DFT results

r2SCANh gives AgIn15Mo8O48 in Cm a formation enthalpy of -1.80 eV per atom.
r2SCAN gives cubic intermetallic Er2OsPt in Fm-3m, no. 225 (remark: 4f moments left out) a magnetic moment per atom of 0.00 μ_B/atom.
r2SCAN predicts that tetragonal tantalum platinum carbide Ta8Pt2C7 in P4/mmm, no. 123 has a compression modulus of 301 GPa.
RPA, on RPBE's structures gives a (101)-oriented tetragonal diplatinum silicide surface in I4/mmm, no. 139 (sites: 2) a H adsorption energy (RPA) of 0.08 eV, a CO adsorption energy E_ads calculated within the random-phase approximation (RPA) of -1.00 eV and an atomic hydrogen adsorption energy minus CO adsorption energy within the random-phase approximation (RPA) of 1.07 eV.